Compound; Symmetry; System; Method; Result
MnCoP2; Pmc21; (111) surface; r2SCAN; surface energy per unit area 1.48 J m⁻²
BaY4Si5O17; No. 11; neutral oxygen vacancy, at the O-rich extreme; r2SCAN; energy of formation 5.81 eV